DFT results

Formula	Space group	Case	Functional	Remark	Surface energy [J m⁻²]	measured
Ag3Pt	Pm-3m	(111) surface, 4.6 Å film	DFT (PBE)	doubtful: it includes the strain energy of another functional's geometry	0.90	-
Ga3AlAs4	P3m1	(11-20) surface, 4.0 Å film	WC	doubtful: it includes the strain energy of another functional's geometry	0.57	-
CaF2-type cobalt disilicide	-	(111) surface, t_film = 12.3 Å	DFT-LDA	doubtful: it includes the strain energy of another functional's geometry	1.77	-
ordered In0.5Sc0.5N	#8	(010) surface, t_film = 7.1 Å	MACE-MPA-0 (machine-learned potential)	-	1.34	-
CoPtAl2	#123	(110) surface, t_film = 4.2 Å	DFT-LDA	doubtful: it includes the strain energy of another functional's geometry	2.11	-
SrCd2As2	P-3m1	(0001) surface, 7.3 Å film	revTPSS	doubtful: it includes the strain energy of another functional's geometry	0.51	-
Cd2P3I	#15	(001) surface, t_film = 14.7 Å	DFT (PBEsol)	-	0.74	-
B2 CoFe	-	(110) surface, t_film = 10.0 Å	r2SCAN meta-GGA	-	2.69	-
ordered CoGe0.5Si0.5	#4	(001) surface, t_film = 13.7 Å	PET-OMat-S (machine-learned potential)	-	1.73	-
WC-type tantalum carbide	-	(11-20) surface, t_film = 6.0 Å	PET-MAD-S 1.6 (machine-learned potential)	-	2.78	TaC (phase not stated): mean surface energy 1.29 J/m² (1373 K)
CeFe2Si2	#139	(101) surface, t_film = 10.9 Å	DFT-LDA	doubtful	2.58	-
TiNbO4	#65	(010) surface, t_film = 13.7 Å	DFT (PBE)	-	0.41	-
ZrNbN2	#187	(11-20) surface, t_film = 6.1 Å	r2SCAN+rVV10	doubtful: it includes the strain energy of another functional's geometry	2.73	-
MoCr2Ge6	#21	(001) surface, t_film = 6.7 Å	DFT (PBE)	doubtful	1.26	-
ordered InTe0.5S0.5	#31	(100) surface, t_film = 6.4 Å	DFT (PBEsol)	doubtful: it includes the strain energy of another functional's geometry	0.41	-
half-Heusler ZrPdSn	-	(110) surface, t_film = 6.7 Å	MACE-MPA-0+D3(BJ) (machine-learned potential)	-	1.86	-
BaAlSiH	#156	(11-20) surface, t_film = 8.6 Å	MACE-MPA-0 (machine-learned potential)	-	0.80	-
TiO2(B)	C2/m	(001) surface, 6.3 Å film	DFT (PBE)	doubtful: it includes the strain energy of another functional's geometry	0.38	TiO2 (rutile, P42/mnm): mean surface energy 2.2 J/m² (surface enthalpy)
ordered PtGe0.5Si0.5	#31	(100) surface, t_film = 3.6 Å	DFT (PBEsol)	-	1.13	-
CaC2 (calcium carbide)	#139	(001) surface, t_film = 15.8 Å	DFT-LDA	doubtful: it includes the strain energy of another functional's geometry	0.93	-
NaLuS2 (sodium lutetium sulfide)	#166	(11-20) surface, t_film = 7.7 Å	DFT (PBE)	doubtful: it includes the strain energy of another functional's geometry	0.86	-
B2 WMo	Pm-3m	(110) surface, 13.3 Å film	EAM (force field)	-	2.39	-
AgAuCuSn	#156	(11-20) surface, t_film = 6.3 Å	r2SCAN meta-GGA	doubtful: it includes the strain energy of another functional's geometry	0.78	-
HgGeSb2	#160	(11-20) surface, t_film = 4.5 Å	r2SCAN meta-GGA	doubtful: it includes the strain energy of another functional's geometry	0.25	-
HfWO4	#65	(010) surface, t_film = 13.9 Å	DFT-LDA	doubtful: it includes the strain energy of another functional's geometry	1.16	-
CdO	F-43m	(110) surface, 9.0 Å film	rSCAN	doubtful: it includes the strain energy of another functional's geometry	0.91	CdO (Fm-3m): mean surface energy 0.5 J/m² (rough surface enthalpy from heat of dissolution of powder, heat of solution calorimetry)
ordered Sn0.2Ge0.8Se0.2Te0.8	#160	(11-20) surface, t_film = 6.3 Å	DFT (PBEsol)	-	0.45	-
W2Ag	#69	(010) surface, t_film = 6.6 Å	EAM (force field)	-	1.86	-
YAuGe	#186	(11-20) surface, t_film = 6.7 Å	r2SCAN meta-GGA	doubtful: it includes the strain energy of another functional's geometry	1.42	-
chalcopyrite silver aluminium sulfide	-	(110) surface, t_film = 8.0 Å	SevenNet-l3i5+D3(BJ) (machine-learned potential)	-	0.70	-
HfSiS	#129	(100) surface, t_film = 8.8 Å	RPBE	doubtful: it includes the strain energy of another functional's geometry	1.40	-
ordered Hf0.5Zr0.5O2	#11	(001) surface, t_film = 7.1 Å	DFT (PBEsol)	doubtful: the cells may differ in a second way, such as a distortion that only some of them made, so their differences needn't come from the stated change	1.19	-